crystal; symmetry; experimental value; theory; G [GPa]; modulus of elasticity [GPa]
Lu3CuGeSe7; P6_3, hexagonal; -; r²SCAN+rVV10; 29; 76
ordered Hf0.5Zr0.5Mo; Fm-3m, cubic; -; r2SCAN meta-GGA; 26; 73
MgPd4; I4/m, tetragonal; -; r2SCAN meta-GGA; 52; 140
BaPb3; R-3m, rhombohedral; -; r2SCAN meta-GGA; 16; 42
Ba2Cu2O5; Pna2_1, orthorhombic; -; r²SCAN+U; 19; 49
BaZnO2; P3121; -; r2SCAN meta-GGA; 37; 97
LaRh3Sb2; C2/m, monoclinic; -; r2SCAN meta-GGA; 55; 146
Ca3Pt2Bi3; Cmcm, orthorhombic; -; r²SCAN+rVV10; 28; 73
CaMg4Ir; Cmcm, orthorhombic; -; r2SCAN meta-GGA; 25; 63
YTa3O9; P2_1/m, monoclinic; -; r2SCAN meta-GGA; 114; 290
Sr2GdCu2NbO8; I4/mcm; -; r²SCAN+U; 79; 199
AgCd2AlS4; I-42m; -; r²SCAN+rVV10; 18; 49
Sc4CoRu3; I4/mmm; -; r2SCAN meta-GGA; 59; 154
Co2Al; P-3m1; -; r2SCAN meta-GGA; 108; 269
Al3O3(PO4); R3m; -; r2SCAN meta-GGA; 96; 246
LiIn4AlSe8; P-42m, tetragonal; -; r²SCAN+rVV10; 17; 43
Mg4Hg3Ga; P4/mmm, tetragonal; -; r²SCAN+rVV10; 16; 43
Ca5(PO4)3F; P63/m; shear modulus = 46.4 GPa (fluorapatite, mineral, ultrasonic), Young's modulus = 120 GPa (apatite, powder, natural mineral, isotropic compact, extrapolated from high pressure to full density, ultrasonic wave propagation); r2SCAN meta-GGA; 45; 116
Sr6BiAl(BO3)6; R-3; -; r2SCAN meta-GGA; 46; 117
Sr3Ge2O7; P2_1/c, monoclinic; -; r²SCAN+rVV10; 36; 94
Ag2AsSe3; P-1, triclinic; -; r2SCAN meta-GGA; 9; 25
MgGa2Te2S2; P-3m1, trigonal; -; r²SCAN+rVV10; 20; 51
Au5Cd8; I-43m; -; r2SCAN meta-GGA; 33; 88
Li3CdIn; R3m; -; DFT (PBEsol); 20; 51
ScMoO4; Pbcn, orthorhombic; -; r²SCAN+U; 85; 221
Sr3Ta4O12; Im-3; -; r2SCAN meta-GGA; 112; 281
BaCaMgBi2; Cmc2_1, orthorhombic; -; r²SCAN+rVV10; 23; 56
RbAlTi3O8; Cm, monoclinic; -; r2SCAN meta-GGA; 65; 171
Li2CaCeF8; I-4; -; r²SCAN+rVV10; 27; 72
PbZrO4; I4_1/a, tetragonal; -; r2SCAN meta-GGA; 42; 116
sulvanite-type Cu3TaTe4; -; -; r2SCAN meta-GGA; 23; 57
HgZn2S3; Fdd2, orthorhombic; -; r²SCAN+rVV10; 26; 70